We ran optB86b-vdW on a MoSSe/WSe<sub>2</sub> heterobilayer with AbA BaB stacking (MoSSe on top, S-Mo-Se from bottom to top) (stacking sequence read from the bottom up, capital letters denote anions, lattice-matched by strain) (remark: not checked against measurements) and found that its E<sub>VBM</sub> − E<sub>vac</sub> (top side) is -4.628 eV and its CBM vs. vacuum (top surface) is -3.956 eV.

When the gas-phase protolysis Pt(MeCp)(CH3)3 + H2O2 → Pt(MeCp)(CH3)2(OOH) + CH4 is calculated with PW6B95-D3(BJ)//ωB97X-D3(BJ) (remark: the same calculation in ωB97M-V missed its lab check on activation energies), the enthalpy of activation at 298 K (singlet pathway, from separated reactants) is 162.4 kJ/mol.

We ran optB88-vdW//r2SCAN+rVV10 on Hf(NO3)4 adsorbed on a full inhibitor layer of acetic acid (bound by AcOH → C2H3O2* + ½ H2; 7.6 per nm²) on clean (0001) facet of Ru (cell footprint 1.57 nm²) (remark: not checked against measurements; the adsorbed precursor is ionized, so this holds only at about one per cell) and found that its molecular ΔE<sub>ads</sub> (negative for binding) is -1.07 eV.

When an O atom (of a hydroxyl; neighbours In at 2.24 Å (which has 5 O), In at 2.31 Å (6 O), In at 2.44 Å (5 O); H at 0.972 Å; 0.97 Å from the defect) at interstitial H (charge -1; as a hydroxyl; nearest metals In at 2.6 Å, In at 2.7 Å, In at 2.7 Å, In at 3.2 Å and In at 3.2 Å) in In<sub>2</sub>O<sub>3</sub> in the amorphous state is calculated with HSE06 ΔSCF on r2SCAN geometries (remark: a learned potential made the glass; it may ionize in a larger cell; metals trap two of the electrons, and in HSE06 such forms are almost never as stable as charge +1; includes a lasting rearrangement of the glass; without the cell's charged background, about 0.2 eV higher per unit of positive charge), the O 1s binding energy relative to the average for oxygen in the defect-free film is 1.65 eV.

We ran HSE06-D3(BJ)//r2SCAN+rVV10 on the etch step (*Si)GeBr3 + Br(g) → *Si• + GeBr4(g) (Br• breaking the last Ge-Si back bond, from the Ge side) on Si(111), with one H on each top Si atom (1.15 nm² cell) (remark: not checked against measurements; without the halogen atom's spin-orbit coupling) and found that its adsorption energy E<sub>ads</sub> prior to reaction, with negative values for exothermic adsorption is -0.32 eV, its E<sub>rxn</sub>, isolated reactants to isolated products is -0.12 eV and its energy of the adsorbed product state with respect to the separated reactants is -0.74 eV.

We ran r2SCAN with HSE06 band edges on the copper interstitial in FeSi-type RuSi (remark: an unsure finite-size correction; a lower state may be missing; such peaks were too low in GaN; this method missed its lab check on levels) and found that its PL peak position for radiative hole capture by the 0 charge state is 0.45 eV.

When an isolated pair of neutral O and Tc atoms (lowest electronic state found) is calculated with scalar-relativistic r2SCAN, the gap from the lowest to the next electron configuration found with the atoms 1.4 Å apart is 0.07 eV and the gap from the lowest to the next electron configuration found with the atoms 1.5 Å apart is 0.01 eV.

We ran detailed balance with unit sticking on RPBE//rev-vdW-DF2 on adsorbed CH<sub>3</sub>Cl on the silicon-terminated (210) surface of HfSi (indexed with b < c < a) (remark: the same calculation in rev-vdW-DF2 missed its lab check on binding energies) and found that its log10(k<sub>des</sub>/s⁻¹) at 200 °C is 13.3, its log10(k<sub>des</sub>/s⁻¹) at 300 °C is 13.5 and its log10(k<sub>des</sub>/s⁻¹) at 400 °C is 13.7.

When a full inhibitor layer of trimethylamine (bound by NMe3 → C3H8N* + ½ H2) on clean (110) facet of W (A = 1.48 nm², θ = 3.4 molecules nm⁻²) is calculated with r2SCAN+rVV10 (remark: its electronic state is in doubt), the mean d(N-W) of the bonds to the surface is 2.33 Å, the mean d(C-W) of the bonds to the surface is 2.41 Å, the Bader charge of the largest adsorbed moiety of a molecule, averaged over the molecules is -0.60 e and the dipole moment change per cell with respect to the uninhibited surface (positive end outward = positive) is 2.21 e Å.

When HF-induced Si–N bond scission at the Si(OH)<sub>2</sub>-NH unit of the silicon nitride model ring Si(OH)<sub>2</sub>NH(SiH<sub>2</sub>NH) in water (explicit solvation by 3 further H2O, 1 mol dm⁻³ etchant, associative mechanism as an alternative to the lowest route found) is calculated with r2SCAN-D4/SMD//B3LYP-D4 (remark: this method missed its lab check; ωB97M-V's Si-N barriers are far below those from measured etch rates), the activation free energy at 25 °C (largest rise from the reactants or any earlier minimum) is 17.1 kJ/mol.

We ran HSE06 + one-dimensional multiphonon theory on Te on O's site in monoclinic HfO2 in P21/c (on the O site with 4 Hf neighbours at a mean 2.20 Å, net spin 1 μB at charge +5 and 0 μB at charge +4, in a metastable form at charge +5) (remark: it has rearranged away from the named sites; one charge is never the lowest (negative U); an unsure charge correction; the host also self-traps holes; the repulsion is overstated; such values missed their lab check badly, and real capture can be far faster) and found that its direct non-radiative multiphonon capture cross-section for holes at 300 K, defect initially in charge state +4 is 1.8e-24 cm², its direct non-radiative multiphonon capture cross-section for holes at 450 K, defect initially in charge state +4 is 3.2e-23 cm² and its hole capture coefficient C<sub>p</sub> at 300 K by direct multiphonon capture, initial charge state +4 is 1.2e-17 cm³/s.

We ran transition-state theory on ωB97M-V//r2SCAN+rVV10 on the reaction SiH2Cl2 → SiH2Cl* + Cl* (opening one of the surface's Si-Ge bonds) on Cl-terminated Si<sub>0.5</sub>Ge<sub>0.5</sub>(100)-(2×1) (one Cl per dimer atom) (lateral cell area 1.22 nm², under 10 Pa of gas) (remark: r2SCAN+rVV10 missed its lab check on sticking probabilities; a lower path may exist; one random arrangement of the alloy; the product can fall back, so it assumes a further step that takes 1 s; with estimated vibrations) and found that its log10(r<sub>net</sub> / s⁻¹) per site at 150 °C, competing reactions neglected is -26.8, its log10(r<sub>net</sub> / s⁻¹) per site at 250 °C, competing reactions neglected is -24.2, its log10(r<sub>net</sub> / s⁻¹) per site at 350 °C, competing reactions neglected is -22.4 and its log10(r<sub>net</sub> / s⁻¹) per site at 450 °C, competing reactions neglected is -21.1.

When the gas-phase reaction SiI3OC(CH3)(CHC(CH3)(O)) → CH3CCC(CH3)O + SiI3OH is calculated with optB88-vdW//PBE0-D3(BJ) (remark: not checked against measurements), the enthalpy of reaction at 298 K is 156.3 kJ/mol.

When magnesium on the copper site in Al<sub>2</sub>Cu in I4/mcm, No. 140 is calculated with PBEsol + defect scattering theory (remark: not checked against measurements), the isotropic average of the dilute-limit defect resistivity per at.% is 1.90 μΩ cm per at.%.

We ran DFT (LDA) on polar orthorhombic (Pca21) Hf0.5Zr0.5O2 with Gd on 6.25% of the cation sites and compensating vacancies on 1.56% of the O sites (clamped to the polar phase's (111) plane at -1% biaxial strain, in its own lowest orientation, one quasi-random Hf15Zr15Gd2O63 cell) (remark: not checked against measurements) and found that its energy relative to the polar orthorhombic Pca2_1 film is 0.0 meV per formula unit.

We ran ωB97M-V//ωB97X-D3(BJ) on the gas-phase dissociative ionization e⁻ + GaMe2(GeH3) → GaMe(GeH3) + CH3⁺ + 2 e⁻ (remark: not checked against measurements) and found that its E<sub>th</sub> (thermochemical, 0 K) is 12.87 eV.

When the reaction La* + 3 F* + SiBr4(g) → La vacancy + LaF2Br(g) + SiFBr3(g) at a top La atom (originally bonded to 9 F) on LaF3(0001) (1.33 nm² cell) is calculated with HSE06-D3(BJ)//r2SCAN+rVV10 (remark: r2SCAN+rVV10 missed its lab check on which materials etch), the overall energy of reaction per atom etched is 5.31 eV.

When gaseous RhI3 (name: rhodium triiodide) is calculated with ωB97X-D3(BJ) (remark: a ground state's spin is unsure), the Hirshfeld charge on Rh is 0.24 e and the Hirshfeld partial charge on each iodine atom is -0.08 e.

We ran DFT (r2SCAN) on S substituting for Al at the RuAl(110)/Ta-terminated WC-type TaN(0001) coincidence interface (1.51 nm² of interface per solute atom, surface cell ratio 6:10, relative rotation 24.7°, residual TaN strain 1.6% / -0.5%) (remark: not checked against measurements; an idealized interface, with no sites tried inside the TaN) and found that its solute segregation energy to the energetically preferred site from a substitutional site in bulk RuAl (negative if bound) is -1.13 eV.

When adsorbed [Rh(acac)(CO)<sub>2</sub>] on the (111) surface of rhodium (acac: acetylacetonate) is calculated with detailed balance with unit sticking on r2SCAN+rVV10//rev-vdW-DF2 (remark: the same calculation in rev-vdW-DF2 missed its lab check on binding energies; the slab's lower magnetic state isn't used), the log10(k<sub>des</sub>/s⁻¹) at 200 °C is -22.5, the log10(k<sub>des</sub>/s⁻¹) at 300 °C is -15.2 and the log10(k<sub>des</sub>/s⁻¹) at 400 °C is -10.1.

We ran r2SCAN with semicore states on an In atom (bonded to 5 O at 2.07 to 2.29 Å) (the lower in coupling of 2 such) in amorphous InGaO_x (In/Ga = 3/1) (pristine structure from quench run 2) (remark: such values missed their lab check, which had only other elements; a learned potential made the glass) and found that its QCC C_Q for In-115 is -190 MHz.

We ran RPBE//r2SCAN+rVV10 on the ligand transfer F* + SiCl2(CH3)2 → Cl* + SiFCl(CH3)2, which hands Cl to a top Ga atom (originally bonded to 5 F) on GaF<sub>3</sub>(01-12) slab at its fivefold-coordinated site (simulation cell with a 2.01 nm² cross-section parallel to the surface) (remark: r2SCAN+rVV10 missed its lab check on barriers; the ligand ends on another atom) and found that its largest cumulative energy rise from any state to a later one on the reaction and desorption pathway is 0.77 eV.

We ran r2SCAN+rVV10 on a free-standing (010) slab of monoclinic (P21/c) ZrO<sub>2</sub> with 3 cation layers (uncovered surfaces) (remark: not checked against measurements; it may have no barrier to the lower form; only metastable) and found that its average bond distance in metal layer 1 counting inward from the surface (mean of top and bottom) is 2.065 Å and its average bond distance in metal layer 2 counting inward from the surface (mean of top and bottom) is 2.165 Å.

We ran DD-r2SCAN on a hydrogen–fluorine defect pair (H<sub>i</sub>–F<sub>i</sub>) in alpha-quartz SiO<sub>2</sub> (N↑ − N↓ equivalent to 1 μB at q = -1 and 0 μB at q = -2) (remark: one charge is never the lowest (negative U); the pair isn't bound at some charges; such barriers missed their lab check, and real ones can be far lower) and found that its classical activation energy for electron capture at charge -1, from the CC diagram is 0.10 eV, its Marcus activation energy for electron capture by the defect in charge state -1 is 0.08 eV and its Marcus activation energy for hole capture by the defect in charge state -2 is 2.23 eV.

When the etch step *IrCl3 + *Cl → IrCl4(g) (the Ir is an adatom, and takes Cl from the terrace) on Ir(111) with 1.0 Cl/nm² on the terrace (simulation cell with a 1.02 nm² cross-section parallel to the surface) is calculated with r2SCAN+rVV10, the ΔZPE of the barrier is -0.01 eV.

When an O atom (bonded to 3 In and 1 Zn at 2.08 to 2.45 Å) in amorphous In-Ga-Zn oxide (In:Ga:Zn = 2:1:1) (defect-free, quenched sample 6) is calculated with HSE06 on r2SCAN geometries (remark: such values missed their lab check; a learned potential made the glass), the nuclear quadrupole coupling constant C_Q of ¹⁷O is 4.63 MHz.

We ran HISS on an N vacancy near the interface of a Si<sub>3</sub>N<sub>4</sub> layer on the polar faces of GaN (a-Si<sub>3</sub>N<sub>4</sub>/GaN(000-1) N-face, interface 2, 4.0 Å into the a-Si<sub>3</sub>N<sub>4</sub>, site bonded to 3 Si) (remark: one site in one model; a metastable level in HSE06; the same calculation in HSE06 missed its lab check) and found that its +2/+1 trap level above the GaN valence band edge is 1.69 eV and its +1/0 trap level above the GaN valence band edge is 4.04 eV.

When gaseous Zn(CH2Ph)Cl is calculated with PBE0-D3(BJ), the central-atom-to-ligand Zn-C distance is 1.930 Å, the central-atom-to-ligand Zn-Cl distance is 2.090 Å, the intrinsic atomic orbital charge on the central Zn is 1.23 e and the Bader partial charge on the Zn centre is 0.93 e.

We ran ωB97X-D3(BJ) on WOCl<sub>4</sub> + SiH<sub>4</sub> → WO(SiH<sub>3</sub>)Cl<sub>3</sub> + HCl (silylation, gas phase) and found that its length of the reacting W–Cl bond in the first reactant is 2.28 Å, its W-Cl Mayer BO (reacting bond, reactant 1) is 1.10, its first reactant's Hirshfeld charge on tungsten is 0.69 e, its length of the reacting H–Si bond in the second reactant is 1.48 Å and its Mayer bond order of the reacting H-Si bond in the second reactant is 0.96.

When the band of the bend of NH bonded to two Si (the 2nd highest in wavenumber of 3 such; one mode per cell) at the reacting site after the step N-H* + SiMe3Cl → N-SiMe2Cl* + CH4 on β-Si<sub>3</sub>N<sub>4</sub>(0001) with 6.0 NH<sub>2</sub>/nm² and 6.0 NH/nm² (cell covering 1.5 square nanometres) is calculated with HSE06-D3(BJ) (remark: such values missed their lab check in r2SCAN+rVV10; the product may have lower forms), the harmonic wavenumber is 1234 cm^-1.

When Fe on Ti's site in cubic SrTiO3 in Pm-3m is calculated with DFT (r2SCAN), the Bader charge of the Fe atom in charge state +1 is 1.98 e, the Bader charge of the Fe atom in charge state -1 is 1.87 e and the Bader charge of the Fe atom in charge state -2 is 1.63 e.

When an O atom (bonded to 2 In and 1 Ga; 3.35 Å from the defect) at an O vacancy holding one H (charge -1; as H on metal; the missing O was bonded to 2 Ga and 1 Zn; nearest metals Zn at 1.4 Å, Ga at 1.4 Å, Ga at 2.0 Å, Zn at 3.4 Å and Zn at 3.7 Å) in amorphous phase of InGaZnO<sub>4</sub> (3 K/ps quench) is calculated with DFT (r2SCAN) (remark: such values missed their lab check; a learned potential made the glass; it may ionize in a larger cell; metals trap two of the electrons, and in HSE06 such forms are almost never as stable as charge +1), the nuclear quadrupole coupling constant C_Q of ¹⁷O is 3.46 MHz and the η (EFG) is 0.34.